Simulation summary

[ωB97X-D3(BJ)] the gas-phase silylation SiHCl3 + Si2H6 → SiH3SiHCl2 + SiH3Cl: activation entropy ΔS‡ at 298 K and 1 bar for the singlet pathway from isolated reactants = -167.3 J/(mol K), zero-point vibrational energy contribution to the enthalpy of activation from separated reactants along the singlet path = 7.2 kJ/mol
[ωB97X-D3(BJ)] the gas-phase oxidative addition MoCp2 + H2O → MoHCp2(OH): entropy change from separated reactants to the triplet-path TS at 298 K and 1 bar = -140.0 J/(mol K), zero-point vibrational energy (ZPVE) contribution to the enthalpy of activation from the isolated reactants on the triplet surface = -0.9 kJ/mol
[ωB97X-D3(BJ)] the gas-phase ligand exchange HfF4 + SiH2Cl2 → HfClF3 + SiH2ClF: activation entropy ΔS‡ at 298 K and 1 bar for the singlet pathway from isolated reactants = -157.4 J/(mol K), zero-point vibrational energy contribution to the enthalpy of activation from separated reactants along the singlet path = 3.8 kJ/mol
[ωB97X-D3(BJ)] the gas-phase silylation Al(CH3)2Cl + SiH4 → Al(SiH3)(CH3)Cl + CH4: activation entropy ΔS‡ at 298 K and 1 bar for the singlet pathway from isolated reactants = -135.5 J/(mol K), zero-point vibrational energy contribution to the enthalpy of activation from separated reactants along the singlet path = 2.1 kJ/mol
[ωB97X-D3(BJ)] the gas-phase abstraction ZnCl2 + SiCl3 → ZnCl + SiCl4: ΔS‡(298 K, 1 bar) relative to separated reactants on the doublet surface = -146.7 J/(mol K), ΔE_ZPE (doublet TS minus separated reactants) = 1.6 kJ/mol
[ωB97X-D3(BJ)] gas-phase oxidative insertion of Rh(cod)(acac) into Si2H6 to form Rh(SiH3)2(cod)(acac), acac: acetylacetonate, cod: 1,5-cyclooctadiene: activation entropy ΔS‡ at 298 K and 1 bar for the singlet pathway from isolated reactants = -181.0 J/(mol K), zero-point vibrational energy contribution to the enthalpy of activation from separated reactants along the singlet path = 7.9 kJ/mol
[ωB97X-D3(BJ)] gas-phase reaction Si(CH3)3(NHSi(CH3)3) + Si(OH)(NH2)3 → Si(CH3)3(OSi(NH2)3) + Si(CH3)3(NH2), second reactant: a molecular model of a silanol on nitride; surface modeled: silicon nitride: activation entropy ΔS‡ at 298 K and 1 bar for the singlet pathway from isolated reactants = -217.5 J/(mol K), zero-point vibrational energy contribution to the enthalpy of activation from separated reactants along the singlet path = 7.7 kJ/mol
[ωB97X-D3(BJ)] bimolecular gas-phase exchange SiF4 + AlCl3 → SiClF3 + AlCl2F: activation entropy ΔS‡ at 298 K and 1 bar for the singlet pathway from isolated reactants = -159.4 J/(mol K), zero-point vibrational energy contribution to the enthalpy of activation from separated reactants along the singlet path = 2.9 kJ/mol
[ωB97X-D3(BJ)] gas-phase oxygen atom transfer reaction MoO3 + CO → MoO2 + CO2: entropy change from separated reactants to the triplet-path TS at 298 K and 1 bar = -116.5 J/(mol K), zero-point vibrational energy (ZPVE) contribution to the enthalpy of activation from the isolated reactants on the triplet surface = 1.0 kJ/mol
[ωB97X-D3(BJ)] gas-phase reaction Ru(C2H5)Cp(CO)2 + cyclo[OSiH2OSiH2OSiH2] → Ru(OSiH2OSiH2OSiH2CH2CH3)Cp(CO)2, second reactant: a molecular model of a siloxane ring of three Si; surface modeled: silica: activation entropy ΔS‡ at 298 K and 1 bar for the singlet pathway from isolated reactants = -188.7 J/(mol K), zero-point vibrational energy contribution to the enthalpy of activation from separated reactants along the singlet path = -4.4 kJ/mol
[ωB97X-D3(BJ)] the gas-phase protolysis Rh(Me-amd)(CO)2 + CH3OH → Rh(CH3O)(CO)2 + HMe-amd, HMe-amd: N,N'-dimethylacetamidine, Me-amd: N,N'-dimethylacetamidinate: activation entropy ΔS‡ at 298 K and 1 bar for the singlet pathway from isolated reactants = -179.0 J/(mol K), zero-point vibrational energy contribution to the enthalpy of activation from separated reactants along the singlet path = 5.1 kJ/mol
[ωB97X-D3(BJ)] gas-phase reaction HfCl4 + CH3OH → Hf(CH3O)Cl3 + HCl: activation entropy ΔS‡ at 298 K and 1 bar for the singlet pathway from isolated reactants = -150.2 J/(mol K), zero-point vibrational energy contribution to the enthalpy of activation from separated reactants along the singlet path = -8.7 kJ/mol